Calculated properties

PBEsol run on rhombohedral Ir-Pd compound IrPd [R-3m] finished: electronic DOS in a window of about ±0.2 eV centered on the Fermi energy = 1.324 states/eV per atom, average electron speed at the Fermi level = 4.450 10⁵ m/s
PBEsol run on rhombohedral Hf-Ni compound HfNi3 [R-3m], (0001) facet, 6.3 Å film finished: electronic DOS in a window of about ±0.2 eV centered on the Fermi energy = 0.875 states/eV per atom
PBEsol run on tetragonal Pd-Pb compound PdPb2 [I4/mcm], (1 0 1) facet, 4.4 Å film finished: electronic DOS in a window of about ±0.2 eV centered on the Fermi energy = 0.471 states/eV per atom
PBEsol run on rhombohedral copper zinc selenide CuZnSe2 [R3m], (11-20) facet, 5.8 Å film finished: electronic DOS in a window of about ±0.2 eV centered on the Fermi energy = 0.890 states/eV per atom
rev-vdW-DF2 run on trigonal NbSeTe [P-3m1], 2D slab, 5 layers finished: electronic DOS in a window of about ±0.2 eV centered on the Fermi energy = 0.987 states/eV per atom
RPBE run on tetragonal Ti3CN2 [I4/mmm], (0 0 1) facet, 19.1 Å film finished: electronic DOS in a window of about ±0.2 eV centered on the Fermi energy = 0.348 states/eV per atom
PBEsol run on orthorhombic Sn3Si2CGe4 [Imm2], (1 0 0) facet, 6.0 Å film finished: electronic DOS in a window of about ±0.2 eV centered on the Fermi energy = 0.245 states/eV per atom
PBE run on LaSi [Cmcm], (100) surface, 6.9 Å film finished: electronic DOS in a window of about ±0.2 eV centered on the Fermi energy = 0.865 states/eV per atom